Computed values

WNi7 (P-6m2) by DFT-LDA → E<sub>form</sub> -0.1 eV per atom
ordered Mg<sub>0.25</sub>Zn<sub>0.75</sub>Te (P-43m, #215) by TASK → electron effective mass m* 0.17 m_e
YGe<sub>2</sub> (C2/m, #12) by DFT-LDA (remark: doubtful: it includes the strain energy of another functional's geometry) → ΔE relative to the AlB<sub>2</sub>-type structure -35.09 meV per atom
Ni<sub>6</sub>Ag<sub>2</sub>SnPb<sub>11</sub> (Pm, #6) by MACE-MPA-0 (machine-learned potential) → shear modulus (VRH average) 22.41 GPa, Young's modulus (Voigt–Reuss–Hill average) 59.54 GPa, Hill-averaged Poisson ratio 0.328, isotropic aggregate V<sub>P</sub> 2.881 km/s, speed of sound (shear waves, polycrystal) 1.457 km/s, θ<sub>D</sub> from elastic constants 170.2 K
Sr2Ti3O8 (C2/m) by DFT (PBEsol) → computed band gap 2.8 eV
Sc<sub>4</sub>Bi<sub>3</sub>S (Cmmm, #65) by HSE06 hybrid DFT → volume 25 Å³/atom
Zr2Ag2Ga3Sn (Fmmm) by SevenNet-0 (machine-learned potential) (remark: doubtful: it relaxed to a cell whose proportions differ from the given one's by over 8%) → volume 19 Å³/atom
MgCoIrSn (F-43m, #216) by DFT (PBEsol) → c<sub>12</sub> 157.8 GPa, c<sub>44</sub> 101.8 GPa, largest single-site spin moment (m<sub>max</sub>) 0.356 μB, Hill-averaged Poisson ratio 0.368, isotropic aggregate V<sub>P</sub> 4.576 km/s, speed of sound (shear waves, polycrystal) 2.088 km/s
MoSeTe (Pm, #6), ε<sub>biax</sub> = -1% in the (001) plane by r2SCAN+D3(BJ) → a-axis lattice constant 6.014 angstrom, lattice constant b 3.357 angstrom, c-axis length 13.73 angstrom, mass density 7.248 g/cm³, average nearest-neighbor distance 2.619 angstrom, shortest Mo–X distance (X in the first shell) 2.516 angstrom
CaCu<sub>2</sub>Ga (R-3m, #166) by optB86b-vdW → volume 19 Å³/atom
ZrZnInAl (Pmmm, #47) by DFT (PBEsol) → B<sub>0</sub> 105 GPa
Ge<sub>6</sub>TeSe<sub>3</sub>S<sub>2</sub> (P1, #1), ε<sub>biax</sub> = -1% in the (001) plane by SevenNet-l3i5 (machine-learned potential) → E<sub>strain</sub> 0.849 meV per atom, mean in-plane stress (negative in compression) -0.566 GPa
Ni2Co3RuSi4 (Pmm2) by OFR2 (remark: doubtful: it includes the strain energy of another functional's geometry) → energy relative to the ordered P2/m structure -14.02 meV per atom
Y<sub>3</sub>ScO<sub>6</sub> (R3, #146) by HSE06 hybrid DFT → computed lowest direct band-gap energy E<sub>dir</sub> 6.256 eV
Rb2PdH6 (Fm-3m), +0.5% biaxial strain in the (001) plane by mBJ (remark: doubtful) → electron effective mass m* 1.11 m_e
CuTa<sub>2</sub>Sb<sub>3</sub> (P-4m2, #115) by rev-vdW-DF2 → volume 20 Å³/atom
MgPdAu<sub>6</sub> (I4/mmm, #139), ε<sub>biax</sub> = -2.4% in the (001) plane by PET-OMat-S (machine-learned potential) → volume 17 Å³/atom
Pd<sub>3</sub>Si (Pm-3m, #221) by rev-vdW-DF2 → frequency of the lowest Γ-point optical mode (negative values denote imaginary frequencies) -50.29 cm^-1
LaFeSi<sub>3</sub> (I4mm, #107), uniaxial [110] strain of -1.5% by DFT (PBEsol) → volume 17 Å³/atom
CsKGe<sub>2</sub>As<sub>2</sub> (P3m1, #156) by HSE06 hybrid DFT → electron effective mass m* 0.13 m_e
CrMo<sub>4</sub>Ni (P3m1, #156), at the lattice parameters of WMo<sub>4</sub>Ni by r2SCAN meta-GGA → computed band gap 0.0 eV
TaPtSi (Pnma) by DFT (PBEsol) → E<sub>form</sub> -0.8 eV per atom
TiMnFePt (F-43m, #216), ε<sub>biax</sub> = +1.5% in the (001) plane by PBEsol+DMFT → largest long-lived d-shell local moment in the paramagnetic state 3.587 μB, largest instantaneous d-shell magnetic moment 3.734 μB
tongbaite (chrome carbide), under 3 GPa by r2SCAN meta-GGA → longest Cr bond length in the first coordination shell 2.099 angstrom, relative volume variation -0.881 %
La<sub>3</sub>Al<sub>4</sub>Ge<sub>2</sub> (C2/m, #12) by DFT (PBEsol) → E<sub>form</sub> -0.6 eV per atom
MgAlInPbO<sub>6</sub> (R3, #146) by HSE06 hybrid DFT → mass density 6.908 g/cm³, average nearest-neighbor distance 1.990 angstrom, a-axis lattice constant 5.262 angstrom, c-axis length 14.11 angstrom, ⟨d<sub>NN</sub>⟩ (Pb site, 6-fold coordination) 2.167 angstrom
Ti6Al2O (P-3m1), at 9 GPa by WC → reflectance (589 nm) 55.70 %, refractive index n (λ = 589 nm) 3.233, absorption index k at 589 nm 3.358, refractive index n (λ = 193 nm) 1.472, absorption index k at 193 nm 1.934
Ti<sub>2</sub>CoAg (I4/mmm, #139) by PET-OMat-S (machine-learned potential) → c<sub>44</sub> 60.38 GPa, Hill-averaged Poisson ratio 0.345, isotropic aggregate V<sub>P</sub> 4.889 km/s, speed of sound (shear waves, polycrystal) 2.377 km/s, θ<sub>D</sub> from elastic constants 319.3 K
ordered Zn<sub>0.5</sub>Hg<sub>0.5</sub>S (P2<sub>1</sub>/m, #11), at the lattice parameters of CdHgS<sub>2</sub> by rev-vdW-DF2 → computed lowest direct band-gap energy E<sub>dir</sub> 0.781 eV
InAl<sub>3</sub>STe<sub>5</sub> (Cm, #8), under 4.5 GPa by rVV10 (remark: doubtful) → electron effective mass m* 0.24 m_e
Fe<sub>5</sub>Co<sub>2</sub>Ni (I4/mmm, #139), ε<sub>biax</sub> = +1% in the (001) plane by DFT (PBEsol) → magnetization M 2.2 Bohr magnetons per atom
CsCl-type iron monoaluminide, uniaxial [110] strain of +1% by DFT (PBEsol) → mass density 5.940 g/cm³, average nearest-neighbor distance 2.461 angstrom, shortest Al–X distance (X in the first shell) 2.461 angstrom, longest Al bond length in the first coordination shell 2.476 angstrom, average transverse strain -0.238 % [experiment: unstrained FeAl (Pm-3m): density = 5.56 g/cm³]